First-principles data

GGA-PBEsol predicts that cinnabar-type HgSe (P3121) (+1.5% biaxial strain in the (10-10) plane) (remark: doubtful) has a static dielectric constant κ of 29.8. Experimentally, unstrained HgSe (F-43m) has a static permittivity of 25.6 (reflectivity).